{"formula": "orthorhombic AlB3P2Bi2", "sg": "Cmm2", "xc": "LDA", "remark": "without LO-TO splitting", "maximum zone-center phonon frequency (no LO-TO splitting) [cm⁻¹]": 700}
{"formula": "rhombohedral BiRhF6", "sg": "R-3", "xc": "r2SCAN", "remark": "without LO-TO splitting", "maximum zone-center phonon frequency (no LO-TO splitting) [cm⁻¹]": 561}
{"formula": "monoclinic ordered PtBr2.5Cl0.5I", "sg": "Cm", "xc": "PET-OMAD-S+D3(BJ) (machine-learned potential)", "volume [Å³ per atom]": 25.0}
{"formula": "tetragonal HfPdZn2", "sg": "P4/mmm", "xc": "HSE06", "calculated bandgap energy [eV]": 0.00}
{"formula": "MnHgSeTe", "sg": "Cm", "xc": "PBEsol", "calculated bandgap energy [eV]": 0.00}
{"formula": "antiperovskite Ni3ZnC", "xc": "PBEsol", "D(E) averaged from about 0.2 eV below to about 0.2 eV above E_F [states/eV per atom]": 0.945}
{"formula": "rhombohedral YCuSe2", "sg": "R-3m", "xc": "TASK", "conduction-band effective mass [m_0]": 0.75}
{"formula": "cubic CaCu", "sg": "Pm-3m", "xc": "AM05", "volume [Å³ per atom]": 21.7}
{"formula": "cubic NaLiSe", "sg": "F-43m", "xc": "PBEsol", "single-crystal elastic constant C44 [GPa]": 9.84, "Poisson's ratio (Hill)": 0.310, "longitudinal sound velocity v_l (polycrystalline) [km/s]": 4.116, "transverse sound velocity v_t of the polycrystalline aggregate [km/s]": 2.161, "Θ_D (elastic) [K]": 256.3}
{"formula": "monoclinic Nb4Cu", "sg": "C2/m", "xc": "PBEsol", "Θ_D (elastic) [K]": 308.9}
{"formula": "YAuZn2Ge", "sg": "I4mm", "xc": "AM05", "volume [Å³ per atom]": 18.3}
{"formula": "tetragonal Zr3Au2Ga", "sg": "P4/mmm", "xc": "PET-OMat-S (machine-learned potential)", "lowest zone-centre optic mode frequency (negative when imaginary) [cm⁻¹]": 58.40}
{"formula": "TaPt", "sg": "Pmma", "xc": "HSE06", "lowest zone-centre optic mode frequency (negative when imaginary) [cm⁻¹]": 49.47}
{"formula": "MnCo2Ge", "sg": "Fm-3m", "xc": "MACE-MPA-0 (machine-learned potential)", "lowest zone-centre optic mode frequency (negative when imaginary) [cm⁻¹]": 207.7}
{"formula": "tetragonal Cu2AlBSe4", "sg": "I-4", "xc": "HSE06", "calculated bandgap energy [eV]": 2.65}
{"formula": "CuSnBi", "sg": "F-43m", "case": "at 4.5 GPa", "xc": "LDA", "lowest zone-centre optic mode frequency (negative when imaginary) [cm⁻¹]": 100.5}
{"formula": "antifluorite rubidium selenide", "sg": "Fm-3m", "xc": "PET-MAD-S 1.6 (machine-learned potential)", "lattice thermal conductivity at 300 K, averaged over x, y and z [W m⁻¹ K⁻¹]": 2.162, "orientation-averaged phonon thermal conductivity at 300 K for isotopically pure material [W m⁻¹ K⁻¹]": 2.174}
{"formula": "orthorhombic ordered Hf0.25Zr0.5Ti0.25O2", "sg": "Cmm2", "xc": "HSE06", "length of lattice vector a [angstrom]": 6.752, "length of lattice vector b [angstrom]": 6.765, "lattice constant c [angstrom]": 6.342, "theoretical density [g/cm^3]": 6.154, "avg. NN distance r_NN [angstrom]": 2.017}
{"formula": "orthorhombic CdSnPAs", "sg": "I212121", "xc": "PET-OMAD-S (machine-learned potential)", "incompressibility [GPa]": 58}
{"formula": "antiperovskite La3CSn", "xc": "PBEsol", "E_form [eV/atom]": -0.50}
{"formula": "hexagonal BaAgGe", "sg": "P-6m2", "xc": "OFR2", "E_form [eV/atom]": -0.43}
{"formula": "orthorhombic B3NP2", "sg": "Imm2", "case": "+1.5% strain applied along the [010] axis", "xc": "GLLB-SC", "calculated min. direct gap [eV]": 1.485}
{"formula": "cubic Mn2FeSn", "sg": "F-43m", "xc": "SCAN", "D(E) averaged from about 0.2 eV below to about 0.2 eV above E_F [states/eV per atom]": 1.234, "mean carrier speed at the Fermi energy [10⁵ m/s]": 2.299, "spin polarization P close to the Fermi level [%]": -66.61, "maximum local spin moment [μ_B]": 3.565}
{"formula": "CoCu2In2", "sg": "P3m1", "case": "at 16 GPa", "xc": "PBEsol+DMFT", "long-time d-shell moment in the paramagnet (maximum over sites) [μ_B]": 0.360, "maximum instantaneous local moment of a d shell [μ_B]": 1.397, "ratio of the quasiparticle effective mass to the band mass": 1.435}